Calculated properties

In4ZrS8 (space group R3m), interstitial Cu
functional: r2SCAN+rVV10
volume that one added Cu atom takes up: 6.6 Å³
change of the cell's net moment with one Cu atom added: 0.00 μB

HgCd4Se5 (space group P3m1), interstitial Cu
functional: r2SCAN+rVV10
volume that one added Cu atom takes up: 18.6 Å³
change of the cell's net moment with one Cu atom added: 0.00 μB

trigonal Mg3In28CrN32 (space group P3m1), interstitial copper atom (Cu_i)
functional: DFT (r2SCAN)
volume that one added Cu atom takes up: 15.2 Å³
change of the cell's net moment with one Cu atom added: 0.89 μB

magnesium oxide, interstitial copper atom (Cu_i)
functional: DFT (r2SCAN)
volume that one added Cu atom takes up: 28.9 Å³
change of the cell's net moment with one Cu atom added: 0.00 μB

monoclinic Cd3Te2Se (space group Cc), interstitial copper atom (Cu_i)
functional: r2SCAN+rVV10
remark: in a cell of 12 atoms
volume that one added Cu atom takes up: 14.9 Å³

monoclinic Mg3In36CrN40 (space group Pm), interstitial copper atom (Cu_i)
functional: DFT (r2SCAN)
volume that one added Cu atom takes up: 8.8 Å³
change of the cell's net moment with one Cu atom added: 0.87 μB

LiInZr2S6 (space group I41/amd), interstitial Cu
functional: r2SCAN+rVV10
volume that one added Cu atom takes up: -3.8 Å³
change of the cell's net moment with one Cu atom added: 0.00 μB

tetragonal Cd13In2Se16 (space group I-42m), interstitial copper atom (Cu_i)
functional: r2SCAN+rVV10
volume that one added Cu atom takes up: 18.0 Å³
change of the cell's net moment with one Cu atom added: 0.00 μB

orthorhombic In14WN16 (space group Pmn21), interstitial copper atom (Cu_i)
functional: DFT (r2SCAN)
volume that one added Cu atom takes up: 0.0 Å³
change of the cell's net moment with one Cu atom added: 0.00 μB

monoclinic Mg6Ti9N16 (space group P2/m), interstitial copper atom (Cu_i)
functional: DFT (r2SCAN)
volume that one added Cu atom takes up: -1.0 Å³
change of the cell's net moment with one Cu atom added: 0.00 μB

cinnabar HgTe (space group P3121), interstitial Cu
functional: r2SCAN+rVV10
volume that one added Cu atom takes up: -4.8 Å³
change of the cell's net moment with one Cu atom added: 0.00 μB

trigonal Cd19Te15Se4 (space group P3), interstitial copper atom (Cu_i)
functional: r2SCAN+rVV10
volume that one added Cu atom takes up: 27.0 Å³
change of the cell's net moment with one Cu atom added: 0.00 μB

monoclinic MoTeO6 (space group P21/c), interstitial copper atom (Cu_i)
functional: DFT (r2SCAN)
volume that one added Cu atom takes up: 17.1 Å³
change of the cell's net moment with one Cu atom added: 0.00 μB

tetragonal Li2PoO4 (space group P4122), interstitial copper atom (Cu_i)
functional: DFT (r2SCAN)
volume that one added Cu atom takes up: 15.8 Å³
change of the cell's net moment with one Cu atom added: 0.99 μB

monoclinic WMoO6 (space group P21/c), interstitial copper atom (Cu_i)
functional: DFT (r2SCAN)
volume that one added Cu atom takes up: -15.5 Å³
change of the cell's net moment with one Cu atom added: 0.00 μB